{"formula": "tetragonal NbP(001)/tetragonal TaTe4(100)", "xc": "r2SCAN+rVV10", "remark": "the work of separation and contact potential missed their lab checks", "work per unit area to separate the interface into two free surfaces [J/m2]": 0.70, "minimum atom–atom distance between film and substrate [Å]": 3.07, "ΔΦ (NbP relative to TaTe4) [eV]": -0.34}
{"formula": "cubic ZrRu(110)/rhombohedral CuRhO2(10-14)", "xc": "r2SCAN+rVV10", "remark": "this method failed a lab check: work of separation", "work per unit area to separate the interface into two free surfaces [J/m2]": 3.55}
{"formula": "4H SiC(0001)A/trigonal MgO2H2(0001)", "xc": "r2SCAN+rVV10", "work per unit area to separate the interface into two free surfaces [J/m2]": 0.23, "minimum atom–atom distance between film and substrate [Å]": 2.30, "interfacial dipole [eV]": 0.71}
{"formula": "cubic Si(100)/tetragonal Pb2ZrTiO6(100) [perovskite (110)]", "xc": "r2SCAN+rVV10", "work per unit area to separate the interface into two free surfaces [J/m2]": 1.37, "interfacial dipole [eV]": 1.97}
{"formula": "tetragonal TaP(001)/monoclinic Ba3As14(010)", "xc": "r2SCAN+rVV10", "remark": "this method failed a lab check: work of separation", "work per unit area to separate the interface into two free surfaces [J/m2]": 1.30}
{"formula": "R-3m GeSb2Te4(0001) on P3221 SiO2(10-10)", "xc": "r2SCAN+rVV10", "work per unit area to separate the interface into two free surfaces [J/m2]": 0.20, "minimum atom–atom distance between film and substrate [Å]": 3.38, "interfacial dipole [eV]": -0.01}
{"formula": "tetragonal NbP(001)/hexagonal AuSn(10-11)", "xc": "r2SCAN+rVV10", "remark": "the work of separation and contact potential missed their lab checks", "work per unit area to separate the interface into two free surfaces [J/m2]": 1.66}
{"formula": "orthorhombic Zn2SnO4(101) [spinel (111)]/rhombohedral Ca2Pt3O8(0001)", "xc": "r2SCAN+rVV10", "work per unit area to separate the interface into two free surfaces [J/m2]": 1.57, "interfacial dipole [eV]": 0.91}
{"formula": "Rh(001) bonded to TiO2(100) (rutile type)", "xc": "r2SCAN+rVV10", "remark": "this method failed a lab check: a work of adhesion's change between two substrates", "reversible work per unit area to separate the interface into two free surfaces [J/m2]": 1.39, "work of adhesion (capped at twice the metal surface energy) [J/m2]": 1.39, "equilibrium wetting angle θ_eq [degrees]": 123}
{"formula": "trigonal TiS2(0001)/trigonal GeO2(10-10)", "xc": "r2SCAN+rVV10", "work per unit area to separate the interface into two free surfaces [J/m2]": 0.25, "minimum atom–atom distance between film and substrate [Å]": 3.18, "interfacial dipole [eV]": -0.04}
{"formula": "monoclinic Lu2WO6(100)/cubic BeSe(110)", "xc": "r2SCAN+rVV10", "work per unit area to separate the interface into two free surfaces [J/m2]": 0.98, "interfacial dipole [eV]": -2.04}
{"formula": "tetragonal ZrO2(001)/cubic Cu3TaS4(100)", "xc": "r2SCAN+rVV10", "work per unit area to separate the interface into two free surfaces [J/m2]": 0.29, "interfacial dipole [eV]": -1.42}
{"formula": "Zn(0001) on Si3N4(10−10) (α-silicon nitride structure)", "xc": "r2SCAN+rVV10", "remark": "this method failed its lab check", "reversible work per unit area to separate the interface into two free surfaces [J/m2]": 1.47, "work of adhesion (capped at twice the metal surface energy) [J/m2]": 1.15, "equilibrium wetting angle θ_eq [degrees]": 0}
{"formula": "rhombohedral Ba2BiSbO6(01-12)/tetragonal BaZrN2(001)", "xc": "r2SCAN+rVV10", "work per unit area to separate the interface into two free surfaces [J/m2]": 2.52, "minimum atom–atom distance between film and substrate [Å]": 2.18, "interfacial dipole [eV]": 2.40}
{"formula": "Pnna SnWO4(010) on Fd-3m ZnAl2O4(111)", "xc": "r2SCAN+rVV10", "work per unit area to separate the interface into two free surfaces [J/m2]": 1.56, "interfacial dipole [eV]": -1.22}
{"formula": "Cmc21 Zn2PN3(100) on P41212 SiO2(101)", "xc": "r2SCAN+rVV10", "work per unit area to separate the interface into two free surfaces [J/m2]": 0.78, "interfacial dipole [eV]": -0.37}